First-principles data

r²SCAN+rVV10 predicts that the polar Pca2₁ phase of HfO2 with 6.25 cat.% Ce (epitaxial constraint: polar phase (111), biaxial strain +3%, orientation of lowest energy for this phase, 1 SQS, Hf30Ce2O64) has a Bader charge of Ce (average) of 2.42 e, a Bader charge of Hf (average) of 2.73 e and a Bader charge of O (average) of -1.36 e.
r²SCAN+rVV10 predicts that non-polar orthorhombic (Pbcn) HfO2 with Ce on 12.5% of the cation sites, with the dopants clustered on neighbouring sites (fully relaxed Hf28Ce4O64 supercell) has a Bader charge of Ce (average) of 2.43 e, a Bader charge of Hf (average) of 2.74 e and a Bader charge of O (average) of -1.35 e.
r²SCAN+rVV10 predicts that the polar Pca2₁ phase of HfO2 with 3.12 cat.% Ce (relaxed lattice parameters and positions (zero stress), one Hf31CeO64 SQS, no configurational averaging) has a Bader charge of Ce (average) of 2.41 e, a Bader charge of Hf (average) of 2.73 e and a Bader charge of O (average) of -1.36 e.
r²SCAN+rVV10 gives antipolar orthorhombic (Pbca) HfO2 with Ce on 9.38% of the cation sites (stress-free, one quasi-random Hf29Ce3O64 cell) a Bader charge of Ce (average) of 2.41 e, a Bader charge of Hf (average) of 2.73 e and a Bader charge of O (average) of -1.35 e.
r²SCAN+rVV10 gives antipolar Pbca-ZrO2 with 6.25% of the host cations replaced by cerium (epitaxial constraint: polar phase (001), biaxial strain 0%, orientation of lowest energy for this phase, 1 SQS, Zr30Ce2O64) a Bader charge of Ce (average) of 2.41 e, a Bader charge of Zr (average) of 2.69 e and a Bader charge of O (average) of -1.34 e.
r²SCAN+rVV10 predicts that the polar Pca2₁ phase of Hf0.5Zr0.5O2 with 9.38 cat.% Ce (relaxed lattice parameters and positions (zero stress), one Zr15Hf14Ce3O64 SQS, no configurational averaging) has a Bader charge of Ce (average) of 2.41 e, a Bader charge of Hf (average) of 2.73 e, a Bader charge of Zr (average) of 2.69 e and a Bader charge of O (average) of -1.34 e.
r²SCAN+rVV10 predicts that tetragonal (P42/nmc) Hf0.25Zr0.75O2 with Ce on 3.12% of the cation sites (stress-free, one quasi-random Zr24Hf7CeO64 cell) has a Bader charge of Ce (average) of 2.42 e, a Bader charge of Zr (average) of 2.70 e, a Bader charge of Hf (average) of 2.74 e and a Bader charge of O (average) of -1.35 e.
r²SCAN+rVV10 gives tetragonal (P42/nmc) ZrO2 with Ce on 9.38% of the cation sites (stress-free, one quasi-random Zr29Ce3O64 cell) a Bader charge of Ce (average) of 2.42 e, a Bader charge of Zr (average) of 2.70 e and a Bader charge of O (average) of -1.33 e.
r²SCAN+rVV10 predicts that Hf0.5Zr0.5O2:Ce (6.25 cat%) in the monoclinic P21/c phase (epitaxial constraint: polar phase (111), biaxial strain +1%, orientation of lowest energy for this phase, 1 SQS, Hf15Zr15Ce2O64) has a Bader charge of Ce (average) of 2.40 e, a Bader charge of Hf (average) of 2.72 e, a Bader charge of Zr (average) of 2.68 e and a Bader charge of O (average) of -1.34 e.
r²SCAN+rVV10 gives the polar Pca2₁ phase of ZrO2 with 12.5 cat.% Ce ((111) film, in-plane biaxial strain 0%, a single quasi-random Zr28Ce4O64 configuration) a Bader charge of Ce (average) of 2.41 e, a Bader charge of Zr (average) of 2.69 e and a Bader charge of O (average) of -1.33 e.
r²SCAN+rVV10 predicts that tetragonal P42/nmc ZrO2 with Ce substituting 6.25% of the cations (relaxed lattice parameters and positions (zero stress), one Zr30Ce2O64 SQS, no configurational averaging) has a Bader charge of Ce (average) of 2.42 e, a Bader charge of Zr (average) of 2.70 e and a Bader charge of O (average) of -1.34 e.
r²SCAN+rVV10 predicts that tetragonal P42/nmc Hf0.25Zr0.75O2 with Ce substituting 6.25% of the cations (relaxed lattice parameters and positions (zero stress), one Zr23Hf7Ce2O64 SQS, no configurational averaging) has a Bader charge of Ce (average) of 2.42 e, a Bader charge of Zr (average) of 2.70 e, a Bader charge of Hf (average) of 2.74 e and a Bader charge of O (average) of -1.34 e.